Calculated properties

HSE gives the point defect Mg_Hf in monoclinic hafnium oxide (ground-state structure at each charge state q) (remark: not checked against measurements) a V_rel (q = -2, EF = VBM) of 1.6 Å^3, a relaxation volume in charge state -2 with the Fermi level at the conduction band minimum of 1.4 Å^3, a change in formation energy per unit tensile biaxial strain in the (001) plane for charge state -2 with the Fermi level at the valence band maximum of -68 meV/% and a strain derivative of the defect formation energy under uniaxial tension along [100], charge state -2, Fermi level at the VBM of -82 meV/%.

rev-vdW-DF2 predicts that SiCl* → Cl* + Si* on Ni/Si-terminated NiSi(111) has a r(Si···Cl) of the scissile bond in the transition structure of 2.78 angstrom, a modulus of the imaginary harmonic frequency of the transition structure on a rigid slab of 32 1/cm, a net charge on the adsorbate at the saddle point (Bader partitioning) of -0.65 e and a ZPE difference between transition state and initial state of -0.01 eV.